Simulation summary

PBEsol predicts that the (11-20) surface of ScInAlN3 (P3m1) (4.7 Å film) has a WF of 4.39 eV.